Relaxed structures from a DFT study of As substituting for Si at the coincidence interface of Pnma NiSi(010) with Ta-terminated WC-type TaN(0001)

They can include metastable forms and reference structures, such as a clean host or a free molecule. Learned potentials proposed many of the starting structures, and made any amorphous part.

A slab (AsN57Ni72Si71Ta76), relaxed in r2SCAN with the first 58 atoms held:
277
Lattice="5.1101 5.5699 0 -15.3303 11.1397 0 0 0 34.4" pbc="T T F"
N -0.074 0.085 13.691
N -1.903 2.437 13.698
N 1.021 2.714 13.693
N -3.801 4.75 13.738
N -0.84 5.051 13.725
N 2.139 5.364 13.677
N 0.242 7.666 13.691
N -10.554 9.184 13.733
N -7.588 9.476 13.725
N -4.634 9.766 13.745
N -12.416 11.509 13.699
N -9.488 11.824 13.68
N -6.497 12.125 13.7
N -11.359 14.149 13.678
N -8.415 14.457 13.674
N -8.675 6.841 13.757
N -5.695 7.109 13.754
N -2.747 7.384 13.77
N -1.7 10.045 13.775
Ta 0.819 4.392 15.137
Ta 1.862 7.042 15.098
Ta -7.904 11.197 15.1
Ta -12.706 13.131 15.128
Ta -9.766 13.466 15.105
Ta -6.839 13.784 15.136
Ta -0.34 1.745 15.156
Ta -2.147 4.115 15.248
Ta 3.726 4.629 15.182
Ta -7.13 6.185 15.24
Ta -4.139 6.348 15.224
Ta -1.116 6.737 15.195
Ta -8.928 8.512 15.241
Ta -5.986 8.781 15.188
Ta -3.072 9.076 15.245
Ta -0.087 9.301 15.15
Ta -13.846 10.562 15.159
Ta -10.824 10.837 15.226
Ta -4.951 11.445 15.183
Si 2.403 5.701 17.246
Ni -6.505 12.171 17.19
Ni 1.123 1.718 17.268
Si -0.159 3.743 17.339
Ni 0.737 7.537 17.307
Si -10.601 8.76 17.346
Si -7.922 10.109 17.319
Si -12.514 11.301 17.301
Si -9.82 14.911 17.269
Ni -1.857 2.303 17.388
Si -2.525 5.937 17.367
Si -5.017 9.732 17.426
Si -2.6 10.581 17.409
Ni -8.991 12.522 17.361
Ni -11.563 13.456 17.361
Si -5.064 4.278 17.529
Ni -9.11 6.964 17.486
Ni -4.237 7.472 17.526
Ni -6.747 7.99 17.485
Ni -1.676 8.162 17.463
Ta -0.317 1.745 6.504
Ta -5.16 3.797 6.535
Ta -2.203 4.093 6.522
Ta 0.757 4.385 6.508
Ta 3.72 4.674 6.5
Ta -7.036 6.136 6.544
Ta -4.082 6.434 6.542
Ta -1.127 6.73 6.529
Ta 1.832 7.024 6.513
Ta -8.913 8.476 6.529
Ta -5.958 8.771 6.54
Ta -3.004 9.069 6.544
Ta -13.758 10.533 6.501
Ta -10.796 10.822 6.509
Ta -7.837 11.114 6.519
Ta -4.88 11.408 6.534
Ta -12.685 13.173 6.5
Ta -9.722 13.462 6.502
Ta -6.761 13.753 6.514
N -0.049 0.083 7.968
N -1.935 2.432 7.981
N 1.026 2.723 7.971
N -3.819 4.775 8.005
N -0.861 5.069 7.99
N 2.1 5.362 7.974
N -8.652 6.82 8.007
N -5.698 7.114 8.014
N -2.743 7.412 8.011
N 0.214 7.707 7.996
N -10.532 9.165 7.986
N -7.575 9.456 7.998
N -4.619 9.752 8.011
N -1.666 10.049 8.014
N -12.418 11.513 7.97
N -9.458 11.803 7.977
N -6.498 12.096 7.99
N -11.344 14.153 7.967
N -8.382 14.444 7.972
Ta -0.329 1.746 9.38
Ta -5.173 3.797 9.415
Ta -2.214 4.091 9.402
Ta 0.746 4.385 9.384
Ta 3.705 4.677 9.376
Ta -7.054 6.139 9.427
Ta -4.097 6.434 9.424
Ta -1.139 6.729 9.409
Ta 1.821 7.023 9.388
Ta -8.934 8.484 9.41
Ta -5.976 8.777 9.42
Ta -3.021 9.071 9.427
Ta -13.776 10.539 9.378
Ta -10.817 10.83 9.387
Ta -7.858 11.123 9.395
Ta -4.899 11.416 9.414
Ta -12.701 13.177 9.376
Ta -9.742 13.469 9.376
Ta -6.782 13.762 9.39
N -0.055 0.083 10.824
N -1.933 2.433 10.835
N 1.021 2.723 10.825
N 2.099 5.359 10.825
N -10.544 9.173 10.845
N -12.426 11.514 10.828
N -9.472 11.806 10.831
N -6.507 12.104 10.843
N -11.352 14.155 10.82
N -8.393 14.45 10.824
N -3.821 4.771 10.867
N -0.863 5.066 10.85
N -8.66 6.827 10.871
N -5.705 7.114 10.878
N -2.748 7.409 10.877
N 0.211 7.704 10.85
N -7.586 9.46 10.856
N -4.627 9.754 10.873
N -1.673 10.048 10.881
Ta -0.326 1.746 12.269
Ta -5.168 3.787 12.303
Ta -2.205 4.087 12.304
Ta 0.755 4.381 12.273
Ta 3.706 4.676 12.266
Ta -7.055 6.138 12.331
Ta -4.093 6.426 12.326
Ta -1.135 6.72 12.303
Ta 1.833 7.02 12.264
Ta -8.935 8.492 12.311
Ta -5.978 8.777 12.313
Ta -3.019 9.066 12.332
Ta -13.778 10.54 12.269
Ta -10.822 10.831 12.289
Ta -7.861 11.127 12.272
Ta -4.901 11.421 12.305
Ta -12.703 13.176 12.261
Ta -9.748 13.473 12.253
Ta -6.784 13.772 12.279
Si -0.548 1.057 18.81
Ni 3.725 4.476 18.806
Si 2.018 2.973 18.879
Ni -14.132 10.656 18.912
Si -7.937 13.862 18.864
Si -3.296 3.023 19.016
Ni -1.584 4.531 19.007
Ni 0.969 5.108 18.959
Si -0.664 6.733 18.995
Ni -11.559 10.013 19.029
Si -10.64 12.147 18.976
Ni -4.05 5.275 19.215
Si -5.765 6.767 19.158
Si -8.236 8.353 19.186
Si -3.153 8.53 19.221
Ni -6.535 10.002 19.182
Si -5.621 12.185 19.239
Ni -1.45 10.079 19.285
Ni -9.004 10.612 19.261
Ni -3.972 10.688 19.323
Ni -1.575 2.326 20.531
Si 2.676 5.7 20.517
Ni -11.706 13.508 20.536
Ni 1.028 1.658 20.552
Si 0.106 3.832 20.609
Si -12.584 11.315 20.61
Si -10.013 15.004 20.552
Ni 0.985 7.247 20.689
Ni -9.134 12.822 20.679
Si -2.398 5.776 20.78
Ni -1.539 7.941 20.826
Si -10.07 9.373 20.767
Si -7.459 11.272 20.844
Ni -6.632 13.469 20.814
Si -4.96 3.884 20.851
Si -7.483 5.744 20.935
Ni -9.191 7.214 20.922
Ni -4.102 7.26 20.89
Ni -6.648 7.916 20.936
Si -4.986 9.435 20.916
Si -0.59 1.072 22.205
Si 1.995 2.922 22.214
Ni 3.664 4.455 22.203
Si -3.109 2.923 22.338
Ni -1.431 4.447 22.346
Ni 1.107 5.112 22.274
Ni -14.219 10.728 22.257
Si -10.811 12.26 22.275
Si -8.261 14.132 22.344
Si -0.557 6.648 22.428
Ni -11.677 10.055 22.355
Ni -9.141 10.72 22.37
Ni -3.977 5.128 22.5
Si -8.242 8.531 22.55
Si -3.105 8.521 22.537
Si -5.701 12.199 22.525
Si -5.664 6.641 22.578
Ni -6.554 10.021 22.586
Ni -1.419 10.021 22.574
Ni -3.992 10.694 22.578
Ni 1.024 1.676 23.911
Ni -1.497 2.313 23.915
Si 2.701 5.637 23.936
Ni -11.787 13.522 23.932
Si -10.11 15.061 23.934
Si 0.186 3.833 23.964
Ni 1.076 7.21 24.027
Si -12.595 11.341 23.986
Ni -9.248 12.882 23.976
Si -2.336 5.717 24.1
Si -10.133 9.45 24.052
Si -7.627 11.353 24.097
Ni -6.699 13.528 24.101
Si -4.898 3.864 24.208
Ni -9.223 7.247 24.159
Ni -4.021 7.227 24.191
Ni -6.63 7.893 24.243
Ni -1.459 7.911 24.182
Si -7.486 5.723 24.266
Si -4.947 9.413 24.253
Si -0.644 0.989 25.51
Ni -14.197 10.749 25.544
Si -2.923 2.868 25.625
Ni 3.616 4.388 25.616
Ni 1.159 5.015 25.633
Ni -6.684 10.074 25.65
Ni -1.313 4.465 25.65
Ni -9.213 10.7 25.665
Si -10.728 12.421 25.657
Si -8.311 14.191 25.676
Si 1.931 2.756 25.785
Si -0.41 6.612 25.822
Si -8.334 8.562 25.82
Si -3.073 8.595 25.802
Ni -11.709 10.166 25.767
Ni -4.007 10.781 25.807
Si -5.8 12.186 25.77
Ni -3.888 5.077 25.888
Si -5.564 6.639 25.898
Ni -1.324 10.067 25.988
Ni 1.44 7.054 27.24
Ni 0.716 1.344 27.303
Ni -9.402 7.296 27.31
Ni -1.449 7.891 27.318
Ni -6.569 8.098 27.266
Si -12.549 11.62 27.347
Ni -6.886 13.457 27.303
Ni -11.574 13.75 27.339
Si 0.075 3.623 27.428
Si -7.534 6.082 27.391
Ni -4 7.313 27.382
Si -4.711 3.553 27.465
Si -2.265 5.827 27.451
Si -10.214 9.372 27.459
Si -7.904 11.353 27.477
Si -10.303 15.808 27.502
Si 2.325 4.809 27.639
Ni -2.399 3.623 27.731
Ni -10.265 11.594 27.747
Ni -3.163 9.635 27.825
Ni -5.763 10.834 27.789
Si -1.49 1.499 27.861
Si -9.206 13.61 27.883
As -5.056 8.916 28.795

A slab (AsN57Ni72Si71Ta76), relaxed in r2SCAN with the first 58 atoms held:
277
Lattice="5.1101 5.5699 0 -15.3303 11.1397 0 0 0 34.4" pbc="T T F"
N -0.074 0.085 13.691
N -1.903 2.437 13.698
N 1.021 2.714 13.693
N -3.801 4.75 13.738
N -0.84 5.051 13.725
N 2.139 5.364 13.677
N 0.242 7.666 13.691
N -10.554 9.184 13.733
N -7.588 9.476 13.725
N -4.634 9.766 13.745
N -12.416 11.509 13.699
N -9.488 11.824 13.68
N -6.497 12.125 13.7
N -11.359 14.149 13.678
N -8.415 14.457 13.674
N -8.675 6.841 13.757
N -5.695 7.109 13.754
N -2.747 7.384 13.77
N -1.7 10.045 13.775
Ta 0.819 4.392 15.137
Ta 1.862 7.042 15.098
Ta -7.904 11.197 15.1
Ta -12.706 13.131 15.128
Ta -9.766 13.466 15.105
Ta -6.839 13.784 15.136
Ta -0.34 1.745 15.156
Ta -2.147 4.115 15.248
Ta 3.726 4.629 15.182
Ta -7.13 6.185 15.24
Ta -4.139 6.348 15.224
Ta -1.116 6.737 15.195
Ta -8.928 8.512 15.241
Ta -5.986 8.781 15.188
Ta -3.072 9.076 15.245
Ta -0.087 9.301 15.15
Ta -13.846 10.562 15.159
Ta -10.824 10.837 15.226
Ta -4.951 11.445 15.183
Si 2.403 5.701 17.246
Ni -6.505 12.171 17.19
Ni 1.123 1.718 17.268
Si -0.159 3.743 17.339
Ni 0.737 7.537 17.307
Si -10.601 8.76 17.346
Si -7.922 10.109 17.319
Si -12.514 11.301 17.301
Si -9.82 14.911 17.269
Ni -1.857 2.303 17.388
Si -2.525 5.937 17.367
Si -5.017 9.732 17.426
Si -2.6 10.581 17.409
Ni -8.991 12.522 17.361
Ni -11.563 13.456 17.361
Si -5.064 4.278 17.529
Ni -9.11 6.964 17.486
Ni -4.237 7.472 17.526
Ni -6.747 7.99 17.485
Ni -1.676 8.162 17.463
Ta -0.317 1.745 6.504
Ta -5.16 3.797 6.535
Ta -2.203 4.093 6.522
Ta 0.757 4.385 6.508
Ta 3.72 4.674 6.5
Ta -7.036 6.136 6.544
Ta -4.082 6.434 6.542
Ta -1.127 6.73 6.529
Ta 1.832 7.024 6.513
Ta -8.913 8.476 6.529
Ta -5.958 8.771 6.54
Ta -3.004 9.069 6.544
Ta -13.758 10.533 6.501
Ta -10.797 10.822 6.509
Ta -7.837 11.113 6.519
Ta -4.88 11.408 6.534
Ta -12.685 13.173 6.5
Ta -9.722 13.462 6.502
Ta -6.761 13.753 6.514
N -0.049 0.083 7.969
N -1.935 2.432 7.981
N 1.026 2.723 7.971
N -3.819 4.775 8.005
N -0.861 5.069 7.99
N 2.1 5.362 7.974
N -8.652 6.82 8.007
N -5.698 7.114 8.014
N -2.743 7.412 8.011
N 0.214 7.707 7.996
N -10.532 9.165 7.986
N -7.575 9.456 7.999
N -4.619 9.752 8.011
N -1.666 10.049 8.014
N -12.418 11.513 7.971
N -9.458 11.803 7.977
N -6.498 12.096 7.99
N -11.344 14.153 7.967
N -8.382 14.444 7.972
Ta -0.329 1.746 9.38
Ta -5.173 3.797 9.415
Ta -2.214 4.091 9.402
Ta 0.746 4.385 9.385
Ta 3.705 4.677 9.376
Ta -7.054 6.139 9.427
Ta -4.097 6.434 9.424
Ta -1.139 6.729 9.409
Ta 1.821 7.023 9.388
Ta -8.934 8.484 9.41
Ta -5.976 8.777 9.42
Ta -3.021 9.071 9.427
Ta -13.776 10.539 9.378
Ta -10.817 10.83 9.387
Ta -7.858 11.123 9.395
Ta -4.899 11.416 9.414
Ta -12.701 13.177 9.376
Ta -9.742 13.469 9.376
Ta -6.782 13.762 9.39
N -0.055 0.083 10.824
N -1.933 2.433 10.835
N 1.021 2.723 10.825
N 2.099 5.359 10.825
N -10.544 9.173 10.845
N -12.426 11.514 10.828
N -9.472 11.806 10.831
N -6.507 12.104 10.843
N -11.352 14.155 10.82
N -8.393 14.45 10.824
N -3.821 4.771 10.867
N -0.863 5.066 10.851
N -8.66 6.827 10.871
N -5.705 7.114 10.878
N -2.748 7.409 10.877
N 0.211 7.704 10.851
N -7.586 9.46 10.856
N -4.627 9.754 10.873
N -1.673 10.048 10.881
Ta -0.326 1.747 12.269
Ta -5.168 3.787 12.303
Ta -2.205 4.087 12.304
Ta 0.755 4.381 12.273
Ta 3.706 4.676 12.267
Ta -7.055 6.138 12.331
Ta -4.093 6.426 12.326
Ta -1.135 6.72 12.303
Ta 1.833 7.02 12.264
Ta -8.935 8.492 12.311
Ta -5.978 8.777 12.313
Ta -3.019 9.065 12.332
Ta -13.778 10.54 12.269
Ta -10.822 10.831 12.289
Ta -7.861 11.127 12.272
Ta -4.901 11.421 12.305
Ta -12.703 13.176 12.261
Ta -9.748 13.473 12.253
Ta -6.784 13.772 12.279
Si -0.546 1.052 18.8
Ni 3.732 4.473 18.8
Si 2.021 2.98 18.87
Ni -14.125 10.657 18.905
Si -7.913 13.854 18.856
Si -3.303 3.032 19.012
Ni -1.591 4.535 19.007
Ni 0.961 5.114 18.95
Si -0.675 6.737 18.996
Ni -11.549 10.012 19.03
Si -10.633 12.144 18.971
Ni -4.06 5.281 19.215
Si -5.767 6.778 19.167
Si -8.23 8.348 19.192
Si -3.163 8.523 19.229
Ni -6.531 9.997 19.184
Si -5.614 12.183 19.24
Ni -1.458 10.081 19.287
Ni -8.997 10.609 19.26
Ni -3.971 10.684 19.327
Ni 1.034 1.657 20.532
Ni -1.58 2.327 20.511
Si 2.676 5.704 20.499
Ni -11.697 13.507 20.525
Si -9.998 14.995 20.537
Si 0.104 3.827 20.592
Si -12.573 11.319 20.601
Ni 0.977 7.247 20.675
Ni -9.119 12.817 20.669
Si -2.419 5.777 20.783
Ni -1.553 7.941 20.832
Si -10.053 9.375 20.778
Si -7.449 11.266 20.847
Ni -6.619 13.466 20.82
Si -4.975 3.888 20.853
Si -7.484 5.742 20.947
Ni -9.187 7.213 20.934
Ni -4.117 7.262 20.915
Si -4.986 9.438 20.927
Ni -6.647 7.916 20.954
Si -0.588 1.068 22.176
Si 1.998 2.928 22.186
Ni 3.672 4.452 22.173
Ni 1.109 5.111 22.245
Ni -14.213 10.731 22.232
Si -3.119 2.922 22.318
Ni -1.439 4.434 22.325
Ni -11.668 10.058 22.344
Si -10.785 12.26 22.267
Si -8.255 14.131 22.336
Si -0.568 6.624 22.405
Ni -9.116 10.722 22.39
Ni -3.997 5.126 22.508
Si -5.699 12.193 22.531
Si -5.686 6.645 22.623
Si -8.23 8.528 22.568
Si -3.124 8.511 22.568
Ni -6.548 10.024 22.603
Ni -1.436 10.022 22.585
Ni -4 10.685 22.602
Ni 1.024 1.684 23.877
Ni -1.496 2.307 23.881
Si 0.185 3.831 23.93
Si 2.712 5.633 23.903
Si -12.6 11.363 23.947
Ni -11.783 13.537 23.898
Si -10.098 15.064 23.91
Ni 1.076 7.183 23.989
Ni -9.23 12.886 23.979
Si -2.353 5.703 24.089
Ni -1.464 7.873 24.144
Si -10.129 9.476 24.058
Ni -6.688 13.537 24.084
Si -4.893 3.821 24.185
Ni -9.226 7.245 24.169
Ni -4.042 7.224 24.249
Si -7.58 11.347 24.163
Si -7.514 5.686 24.325
Ni -6.657 7.888 24.312
Si -4.991 9.435 24.309
Si -0.632 1.002 25.479
Ni -14.195 10.76 25.516
Si -2.922 2.823 25.602
Ni -1.315 4.432 25.615
Ni 3.629 4.404 25.579
Ni 1.166 4.998 25.597
Si -10.751 12.459 25.643
Ni -11.722 10.206 25.71
Ni -9.211 10.778 25.674
Si -8.297 14.208 25.652
Si 1.942 2.759 25.752
Si -0.4 6.583 25.781
Si -8.425 8.637 25.806
Si -3.033 8.593 25.799
Si -5.759 12.279 25.805
Ni -3.877 5.012 25.883
Si -5.645 6.49 25.905
Ni -1.256 9.933 25.911
Ni -6.691 10.072 25.873
Ni -4.061 10.755 25.888
Ni 1.449 7.007 27.226
Ni -4.002 7.219 27.238
Ni -6.849 7.804 27.192
Ni 0.739 1.355 27.274
Ni -1.403 7.812 27.325
Si -12.517 11.639 27.342
Ni -6.88 13.586 27.311
Ni -11.592 13.81 27.33
Si 0.064 3.61 27.398
Si -2.246 5.777 27.416
Ni -9.405 7.519 27.429
Si -4.702 3.503 27.465
Si -5.165 9.19 27.478
Si -10.27 9.542 27.476
Si -7.945 11.521 27.524
Si -10.321 15.861 27.489
Si 2.321 4.772 27.612
Ni -2.387 3.576 27.705
Si -1.477 1.459 27.84
Ni -10.238 11.743 27.784
Ni -3.032 9.546 27.855
Ni -5.777 11.271 27.876
Si -9.194 13.75 27.927
As -7.92 6.114 28.378

A slab (AsN57Ni72Si71Ta76), relaxed in r2SCAN with the first 58 atoms held:
277
Lattice="5.1101 5.5699 0 -15.3303 11.1397 0 0 0 34.4" pbc="T T F"
N -0.074 0.085 13.691
N -1.903 2.437 13.698
N 1.021 2.714 13.693
N -3.801 4.75 13.738
N -0.84 5.051 13.725
N 2.139 5.364 13.677
N 0.242 7.666 13.691
N -10.554 9.184 13.733
N -7.588 9.476 13.725
N -4.634 9.766 13.745
N -12.416 11.509 13.699
N -9.488 11.824 13.68
N -6.497 12.125 13.7
N -11.359 14.149 13.678
N -8.415 14.457 13.674
N -8.675 6.841 13.757
N -5.695 7.109 13.754
N -2.747 7.384 13.77
N -1.7 10.045 13.775
Ta 0.819 4.392 15.137
Ta 1.862 7.042 15.098
Ta -7.904 11.197 15.1
Ta -12.706 13.131 15.128
Ta -9.766 13.466 15.105
Ta -6.839 13.784 15.136
Ta -0.34 1.745 15.156
Ta -2.147 4.115 15.248
Ta 3.726 4.629 15.182
Ta -7.13 6.185 15.24
Ta -4.139 6.348 15.224
Ta -1.116 6.737 15.195
Ta -8.928 8.512 15.241
Ta -5.986 8.781 15.188
Ta -3.072 9.076 15.245
Ta -0.087 9.301 15.15
Ta -13.846 10.562 15.159
Ta -10.824 10.837 15.226
Ta -4.951 11.445 15.183
Si 2.403 5.701 17.246
Ni -6.505 12.171 17.19
Ni 1.123 1.718 17.268
Si -0.159 3.743 17.339
Ni 0.737 7.537 17.307
Si -10.601 8.76 17.346
Si -7.922 10.109 17.319
Si -12.514 11.301 17.301
Si -9.82 14.911 17.269
Ni -1.857 2.303 17.388
Si -2.525 5.937 17.367
Si -5.017 9.732 17.426
Si -2.6 10.581 17.409
Ni -8.991 12.522 17.361
Ni -11.563 13.456 17.361
Si -5.064 4.278 17.529
Ni -9.11 6.964 17.486
Ni -4.237 7.472 17.526
Ni -6.747 7.99 17.485
Ni -1.676 8.162 17.463
Ta -0.317 1.745 6.504
Ta -5.16 3.797 6.535
Ta -2.203 4.093 6.522
Ta 0.757 4.385 6.508
Ta 3.72 4.674 6.5
Ta -7.036 6.135 6.544
Ta -4.082 6.434 6.542
Ta -1.127 6.73 6.529
Ta 1.832 7.024 6.513
Ta -8.913 8.476 6.529
Ta -5.958 8.771 6.54
Ta -3.004 9.069 6.544
Ta -13.758 10.533 6.501
Ta -10.797 10.822 6.509
Ta -7.837 11.113 6.519
Ta -4.88 11.408 6.535
Ta -12.685 13.173 6.5
Ta -9.722 13.462 6.502
Ta -6.761 13.753 6.514
N -0.048 0.083 7.969
N -1.935 2.432 7.981
N 1.026 2.723 7.971
N -3.819 4.775 8.005
N -0.861 5.069 7.99
N 2.1 5.362 7.974
N -8.652 6.82 8.007
N -5.698 7.114 8.014
N -2.743 7.412 8.011
N 0.214 7.707 7.996
N -10.532 9.165 7.986
N -7.575 9.456 7.999
N -4.619 9.752 8.011
N -1.666 10.049 8.014
N -12.418 11.513 7.971
N -9.458 11.803 7.977
N -6.498 12.096 7.99
N -11.344 14.153 7.967
N -8.382 14.444 7.972
Ta -0.329 1.746 9.38
Ta -5.173 3.797 9.415
Ta -2.214 4.091 9.402
Ta 0.746 4.385 9.385
Ta 3.705 4.677 9.376
Ta -7.054 6.139 9.427
Ta -4.097 6.434 9.424
Ta -1.139 6.729 9.409
Ta 1.821 7.023 9.388
Ta -8.934 8.484 9.41
Ta -5.976 8.777 9.42
Ta -3.021 9.071 9.427
Ta -13.776 10.539 9.378
Ta -10.817 10.83 9.388
Ta -7.858 11.123 9.395
Ta -4.899 11.416 9.414
Ta -12.701 13.177 9.376
Ta -9.742 13.469 9.376
Ta -6.782 13.762 9.39
N -0.055 0.083 10.825
N -1.933 2.433 10.835
N 1.021 2.723 10.825
N 2.099 5.359 10.825
N -10.544 9.173 10.845
N -12.426 11.514 10.828
N -9.472 11.806 10.831
N -6.507 12.104 10.843
N -11.352 14.155 10.82
N -8.392 14.45 10.824
N -3.821 4.771 10.867
N -0.863 5.066 10.851
N -8.66 6.827 10.871
N -5.705 7.114 10.878
N -2.748 7.409 10.877
N 0.211 7.704 10.851
N -7.586 9.46 10.856
N -4.627 9.754 10.873
N -1.673 10.047 10.881
Ta -0.326 1.746 12.269
Ta -5.168 3.787 12.303
Ta -2.205 4.087 12.304
Ta 0.755 4.381 12.273
Ta 3.706 4.676 12.267
Ta -7.055 6.138 12.331
Ta -4.094 6.426 12.326
Ta -1.135 6.72 12.303
Ta 1.833 7.02 12.264
Ta -8.935 8.492 12.311
Ta -5.978 8.777 12.313
Ta -3.019 9.065 12.332
Ta -13.778 10.54 12.27
Ta -10.822 10.831 12.289
Ta -7.861 11.127 12.272
Ta -4.901 11.421 12.305
Ta -12.703 13.176 12.261
Ta -9.748 13.473 12.254
Ta -6.784 13.772 12.279
Si -0.546 1.051 18.802
Ni 3.731 4.471 18.808
Si 2.023 2.975 18.874
Ni -14.126 10.654 18.909
Si -7.918 13.855 18.855
Si -3.301 3.031 19.011
Ni -1.588 4.533 19.008
Ni 0.965 5.11 18.953
Si -0.67 6.733 18.992
Ni -11.552 10.013 19.032
Si -10.637 12.145 18.973
Ni -4.058 5.282 19.212
Si -5.768 6.777 19.164
Si -8.233 8.352 19.19
Si -3.163 8.533 19.221
Ni -6.533 10.005 19.185
Si -5.617 12.192 19.243
Ni -1.457 10.085 19.287
Ni -9 10.61 19.258
Ni -3.973 10.692 19.326
Ni 1.031 1.652 20.534
Ni -1.581 2.325 20.516
Si 2.674 5.703 20.504
Ni -11.697 13.502 20.538
Si -9.998 14.994 20.548
Si 0.104 3.823 20.594
Si -12.578 11.312 20.609
Ni 0.977 7.248 20.675
Ni -9.124 12.818 20.67
Si -4.969 3.888 20.846
Si -2.414 5.781 20.776
Ni -1.549 7.945 20.821
Si -10.057 9.384 20.782
Si -7.454 11.274 20.847
Ni -6.625 13.473 20.821
Si -7.486 5.75 20.942
Ni -9.187 7.222 20.937
Ni -4.113 7.268 20.9
Ni -6.646 7.924 20.949
Si -4.985 9.446 20.924
Si -0.589 1.065 22.182
Si 1.986 2.924 22.189
Ni 3.667 4.449 22.18
Ni 1.103 5.111 22.247
Si -3.122 2.927 22.319
Ni -1.44 4.44 22.324
Ni -11.675 10.05 22.35
Ni -14.217 10.721 22.25
Si -10.78 12.259 22.279
Si -0.568 6.634 22.405
Ni -9.116 10.729 22.405
Si -8.261 14.11 22.362
Ni -3.99 5.13 22.498
Si -3.113 8.518 22.547
Si -5.698 12.214 22.537
Si -5.676 6.646 22.6
Si -8.227 8.538 22.566
Ni -6.546 10.036 22.598
Ni -1.429 10.026 22.577
Ni -3.996 10.696 22.602
Ni 1.021 1.674 23.889
Ni -1.504 2.313 23.881
Si 0.181 3.824 23.928
Si 2.701 5.646 23.898
Ni -11.795 13.529 23.887
Si -10.103 15.051 23.922
Ni 1.067 7.195 23.995
Si -12.597 11.347 23.959
Si -2.349 5.704 24.089
Si -10.136 9.48 24.063
Ni -9.236 12.898 24.059
Ni -6.69 13.55 24.107
Si -4.895 3.846 24.195
Ni -4.031 7.22 24.211
Ni -9.208 7.252 24.175
Ni -1.461 7.893 24.152
Si -7.574 11.368 24.152
Si -7.498 5.704 24.302
Ni -6.634 7.896 24.287
Si -4.955 9.419 24.284
Si -0.64 1.006 25.48
Ni -14.208 10.751 25.514
Si -2.93 2.829 25.61
Ni -1.32 4.431 25.616
Ni 3.615 4.403 25.553
Ni 1.158 4.992 25.592
Si -10.825 12.408 25.631
Ni -11.727 10.183 25.734
Ni -9.212 10.789 25.661
Si 1.938 2.749 25.76
Si -0.407 6.575 25.774
Si -3.026 8.557 25.8
Si -8.375 8.678 25.767
Ni -6.634 10.096 25.801
Si -5.747 12.265 25.773
Si -8.327 14.208 25.757
Ni -3.883 5.031 25.898
Si -5.602 6.551 25.915
Ni -4.042 10.749 25.906
Ni -1.3 9.993 25.954
Ni 1.427 7.01 27.225
Ni -6.761 7.969 27.16
Ni 0.739 1.341 27.286
Ni -3.97 7.243 27.299
Ni -9.333 7.465 27.338
Ni -1.377 7.793 27.341
Ni -6.802 13.584 27.272
Ni -11.648 13.81 27.324
Si 0.055 3.596 27.39
Si -2.238 5.765 27.441
Si -12.509 11.614 27.392
Si -10.341 15.833 27.436
Si -4.701 3.517 27.488
Si -7.605 5.998 27.546
Si -10.209 9.55 27.501
Si -7.95 11.52 27.457
Si 2.316 4.761 27.6
Si -5.072 9.26 27.578
Ni -2.388 3.567 27.715
Si -1.488 1.44 27.82
Ni -5.82 11.29 27.844
Ni -10.206 11.78 27.772
Ni -2.939 9.499 27.894
As -9.138 13.853 28.301
